Computed values

bct Sn (space group I4/mmm, No. 139), initially I4/mmm by PBEsol -> density of states within about 0.2 eV of the Fermi energy 0.534 states/eV per atom, energy relative to the β-Sn phase 24.32 meV/atom